Calculated properties

Formula  Space group  Case  Functional  Remark  Result
LaYLu2O6  P4/mmm  -  SCAN  -  theoretical minimum vertical band gap 1.502 eV
GeSnO$_3$  R3m  -  PBEsol  -  C$_{33}$ 133.0 GPa; C$_{44}$ 45.00 GPa; Voigt-Reuss-Hill Poisson ratio ν$_{VRH}$ 0.307; polycrystalline P-wave velocity 5.524 km/s; v$_t$ (polycrystal) 2.917 km/s; θ$_D$ from elastic constants 405.8 K
In5AsSb4  R3m  +1.5% biaxial strain in the (0001) plane  PET-MAD-S 1.6 (machine-learned potential)  -  E$_{strained}$ − E$_{unstrained}$ 4.212 meV per atom; mean in-plane stress (negative in compression) 1.334 GPa
HfRuNi$_4$  F$\bar{4}$3m  -  MS1  -  electronic density of states near the Fermi level (within about 0.2 eV) 0.932 states/eV per atom; spin polarization P close to the Fermi level -55.73 %; largest single-site spin moment (m$_{max}$) 0.606 Bohr magnetons
RhCu$_4$Al$_5$  C2/m  -  r²SCAN+rVV10  -  electronic density of states near the Fermi level (within about 0.2 eV) 0.259 states/eV per atom
MgGaSbS  R3m  on the lattice of CdGaSbS  HSE06  -  theoretical electronic band gap 1.51 eV
NaAgH2S2  Pm  -  PBE0  -  theoretical electronic band gap 3.53 eV
Ba$_2$Sc$_2$O$_5$  Pbam  -  r²SCAN  -  lowest photon energy hν with α ≥ 10 μm⁻¹ 4.795 eV; reflectance at 589 nm 12.69 %; index of refraction n for 589 nm light 2.106; imaginary refractive index (589 nm) 0.000; index of refraction n for 193 nm light 2.348; imaginary refractive index (193 nm) 1.149
WPd$_2$NiGe$_2$  P$\bar{4}$m2  under an applied pressure of 6 GPa  LDA  -  electronic density of states near the Fermi level (within about 0.2 eV) 0.982 states/eV per atom
C$_8$H$_9$NSe  P$\bar{1}$  -  GW (G0W0 from r²SCAN)  -  theoretical electronic band gap 4.22 eV
W  Im-3m  -1.5% uniaxial strain along [110]  EAM (force field)  -  E$_{strained}$ − E$_{unstrained}$ 4.544 meV per atom; uniaxial stress σ (positive in tension) -6.253 GPa
NbCo$_2$Al$_6$  Fmmm  -  PBEsol  -  volume per atom 14.0 Å³ per atom
RbTe  P-62m  at 2 GPa  GLLB-SC  -  hole eff. mass (directional harmonic avg.) 1.339 m0
InSnSb  R3m  -  PBEsol  -  formation enthalpy 0.00 eV/atom
CoCu$_5$  Cmmm  under an applied pressure of 5 GPa  WC  -  electronic density of states near the Fermi level (within about 0.2 eV) 0.815 states/eV per atom; spin polarization P close to the Fermi level -61.63 %; largest single-site spin moment (m$_{max}$) 1.188 Bohr magnetons
NbNi$_5$  C2/m  -  LDA  -  electronic density of states near the Fermi level (within about 0.2 eV) 0.815 states/eV per atom
Ba$_3$SrGe$_2$O$_6$  P$\bar{3}$m1  biaxially strained by -2% in the (10$\bar{1}$0) plane  rev-vdW-DF2  doubtful  electron effective mass m* 1.18 m0
Cu$_4$Ni$_2$SiGeO$_{10}$  Cm  +2.25% [001] uniaxial strain, lateral dimensions fixed  HSE06  -  theoretical electronic band gap 2.94 eV
Nb$_2$Cu  P6$_3$/mmc  -  LDA  -  theoretical electronic band gap 0.00 eV
CrCo$_2$Ge  Fm$\bar{3}$m  biaxially strained by -4.5% in the (110) plane  PBEsol  -  total magnetic moment per atom 1.00 μB/atom
Ta6WMo  I4/mmm  +0.5% biaxial strain in the (110) plane  EAM (force field)  -  E$_{strained}$ − E$_{unstrained}$ 0.682 meV per atom; mean in-plane stress (negative in compression) 1.250 GPa
Nb4W2Ta3  P-3m1  -  PET-OMat-S (machine-learned potential)  -  Voigt–Reuss–Hill shear modulus 29.21 GPa; VRH Young's modulus 83.50 GPa; C$_{11}$ 230.4 GPa; C$_{12}$ 173.4 GPa; C$_{13}$ 180.4 GPa; C$_{33}$ 239.7 GPa
Y2Zr2S7  Fd-3m  -  PBEsol  -  electron effective mass m* 0.36 m0
double perovskite strontium aluminum tantalate  -  biaxially strained by +1.5% in the (110) plane, cell otherwise fixed  PBEsol  doubtful  hole eff. mass (directional harmonic avg.) 1.135 m0